Computed values

Within r2SCAN, Ta3BeB5 (space group Amm2) is found to have a B0 of 296 GPa.
Within r2SCAN, Sc3Mn4Fe14In4Sn14 (space group Cmmm, no. 65) is found to have a B0 of 97 GPa.
GeSi2N4 (space group P63/m, no. 176) was studied in r2SCAN, where its B0 equals 234 GPa.
Sr4Sb2Te (space group I-42d, no. 122) was studied in r2SCAN+rVV10, where its B0 equals 36 GPa.
Bi2In2Se5 (space group P-3m1, no. 164) was studied in r2SCAN+rVV10, where its B0 equals 40 GPa.
Within PBEsol, AgIn26As26I (space group R3m) is found to have a B0 of 54 GPa.
Sr2Nb4O7 (space group I4/mmm, no. 139) was studied in r2SCAN, where its B0 equals 176 GPa.
ZnGa2GeN4 (space group I-42m, no. 121) was studied in r2SCAN, where its B0 equals 192 GPa.
Within r2SCAN, Li2Cu2HgZnSnSiS8 (space group P2, no. 3) is found to have a B0 of 58 GPa.
Ti2Ir (space group I4/mmm, no. 139) was studied in r2SCAN, where its B0 equals 194 GPa.
Zr4TiZnSb2 (space group I4/mcm, no. 140) was studied in r2SCAN, where its B0 equals 121 GPa.
OsSi4P4 (space group P1, no. 1) was studied in r2SCAN, where its B0 equals 137 GPa.
ZrMnGe (space group I4/mmm, no. 139) was studied in r2SCAN, where its B0 equals 114 GPa.
Sr2La2CuO2N2 (space group I4/mmm, no. 139) was studied in r2SCAN, where its B0 equals 106 GPa.
Within r2SCAN, Cr2VMo2O12 (space group Pbcn, no. 60) is found to have a B0 of 44 GPa.
V7S8 (space group C2/m, no. 12) was studied in r2SCAN, where its B0 equals 93 GPa.